First-principles data

[the study of doping limits (r2SCAN+rVV10, against HSE06's band edges)] PbO in Cmcm: p-type doping limit above the valence-band top = 0.08 eV, n-type doping limit below the conduction-band bottom = 0.22 eV
[RPBE] ZrPt27Au17B6 in P3m1, (0001) surface, slab: large (remark: relaxed again to a volume 9% larger than its try's): adsorption energy of C by RPBE = 4.48 eV, adsorption energy of CH3 by RPBE = 1.20 eV, adsorption energy of C less that of CH3 by RPBE = 3.27 eV
[r2SCAN] ThMo2O8 in P4/nnc: density = 4.58 g/cm³, energy above competing phases = -59 meV/atom, cohesive energy = 6.34 eV/atom [experiment: ThMo2O8 (β (orthorhombic, low-temperature), Pbca): density 5.01 g/cm³]
[r2SCAN] RhTaO4 in I41md: shear modulus = 94 GPa, Young's modulus = 250 GPa
[r2SCAN] Mn3Pt7Au2 in C2221, (021)-oriented surface: surface energy = 1.65 J/m²
[r2SCAN+rVV10] HgF2 in Fm-3m: net magnetic moment = 0.00 μB per atom
[r2SCAN] BaIr2P4 in I4/mmm, (211)-oriented surface: surface energy = 0.72 J/m²
[HSE06] NaLiCuPO4 in C2221: formation energy = -2.00 eV per atom